compound & symmetry & case & functional & N(E) within ~0.4 eV of E$_{F}$ [states/eV per atom] \\
\hline
V$_{2}$NiAu & P4/mmm, no. 123 & neutral Au-site vacancy, cell size N$_{atoms}$ = 32 & HSE & 0.650 \\